DFT results

Crystal	Symmetry	Case	Method	Remark	Ionization potential [eV]
HfSnS4	-	(110) film, about 8 Å thick ({100} on the underlying cubic axes), with Te for the outermost S	HSE06@PBE	-	6.05
HfO2	-	thin film exposing the (001) face, about 10 Å thick, with S for the outermost O	DFT-PBEsol	-	6.88
BiSb3SeTe5	Cm	(010) surface, 4.3 Å film	HSE06@PBE	-	5.44
In6TeSe3S2	-	freestanding sheet	DFT-PBE	-	5.93
InGa2P3	Imm2	(010) surface, 17.7 Å film	DFT-PBEsol	-	5.25
GaP	-	thin film exposing the (11-20) face, about 8 Å thick	DFT-PBE	-	5.54
BiSbSeTe2	R3m	freestanding sheet, 3 layers	DFT-HSE06	doubtful	4.36
Ge5STe4(010) surface	Cm	6.1 Å film	DFT-PBE	-	4.70
SrBaF4(100) surface	P4/nmm	4.2 Å film	DFT-PBE	-	6.82
CaSeO3(110) surface	Pnma	5.2 Å film	HSE06@PBE	-	7.37
BN	P-6m2	freestanding sheet, 1 layer	r2SCAN+rVV10	-	6.04
Sn3Te4Se2	-	freestanding sheet	DFT-PBE	-	5.37